According to r2SCAN+rVV10, GeV$_3$OS$_4$ [P$\bar{1}$, #2] has a largest atomic moment of 1.83 μB, a magnetisation of 0.00 T, a size of the spin polarisation at Fermi level of 0.00 % and a lead of parallel spins over the best other order of -69 meV per magnetic atom.
At the HSE06+D3 level, HfSbSiSe$_6$ [P$\bar{1}$, #2] shows a theoretical least direct gap of 1.61 eV and a density of 5.88 g/cm³.
At the DFT (r2SCAN) level, YGa4N5 [R3m] shows a formation energy of -0.76 eV/atom.
At the DFT (r2SCAN) level, Mg$_2$Sc$_2$O$_5$ [Cm, #8] shows a formation energy of -3.40 eV/atom.